Calculated properties

hexagonal TiIrSi [No. 187] was studied in PET-MAD-S 1.6 (machine-learned potential), where its elastic constant C44 equals 64.38 GPa, its Poisson's ratio (Hill average) equals 0.312, its longitudinal speed of sound in a polycrystal equals 5.215 km/s, its transverse speed of sound in a polycrystal equals 2.726 km/s and its elastic Debye temperature equals 373.1 K.
MnIn [P4/mmm] was studied in HSE06 hybrid DFT (remark: doubtful), where its elastic constant C44 equals 19.97 GPa, its Poisson's ratio (Hill average) equals 0.294, its longitudinal speed of sound in a polycrystal equals 3.724 km/s, its transverse speed of sound in a polycrystal equals 2.013 km/s and its elastic Debye temperature equals 245.1 K.
Within DFT (PBEsol), rhombohedral CsRb3Sc4S8 [No. 160] is found to have an elastic constant C44 of 25.85 GPa, a highest zone-centre vibration of the computed cell of 325.7 cm⁻¹, an energy of mixing from CsScS2 and RbScS2 in the R3m structure of 3.630 meV/atom, a Poisson's ratio (Hill average) of 0.257, a longitudinal speed of sound in a polycrystal of 5.014 km/s and a transverse speed of sound in a polycrystal of 2.869 km/s.
Within PET-OMat-S+D3(BJ) (machine-learned potential), tetragonal BeOsSi [No. 107] is found to have an elastic constant C44 of 212.4 GPa, a Poisson's ratio (Hill average) of 0.209, a longitudinal speed of sound in a polycrystal of 6.714 km/s, a transverse speed of sound in a polycrystal of 4.071 km/s and an elastic Debye temperature of 599.4 K.
Within MACE-MPA-0 (machine-learned potential), tetragonal La2AsTe [No. 123] is found to have an elastic constant C44 of 19.89 GPa, a Poisson's ratio (Hill average) of 0.266, a longitudinal speed of sound in a polycrystal of 4.068 km/s, a transverse speed of sound in a polycrystal of 2.296 km/s and an elastic Debye temperature of 240.1 K.
Within DFT-LDA, trigonal RbCdSbCl6 [No. 149] (remark: doubtful: it relaxed to a cell whose proportions differ from the given one's by over 8%) is found to have an elastic constant C44 of 6.24 GPa, a Poisson's ratio (Hill average) of 0.429, a longitudinal speed of sound in a polycrystal of 3.278 km/s, a transverse speed of sound in a polycrystal of 1.156 km/s and an elastic Debye temperature of 128.8 K.
tetragonal Ni5Ga2Sb [No. 139] was studied in DFT (PBEsol), where its elastic constant C44 equals 89.78 GPa, its Poisson's ratio (Hill average) equals 0.341, its longitudinal speed of sound in a polycrystal equals 5.334 km/s, its transverse speed of sound in a polycrystal equals 2.623 km/s and its elastic Debye temperature equals 381.1 K.
Within SevenNet-l3i5 (machine-learned potential), tetragonal MgCo2B2 [No. 139] is found to have an elastic constant C44 of 39.33 GPa, a Poisson's ratio (Hill average) of 0.349, a longitudinal speed of sound in a polycrystal of 7.013 km/s, a transverse speed of sound in a polycrystal of 3.374 km/s and an elastic Debye temperature of 516.2 K.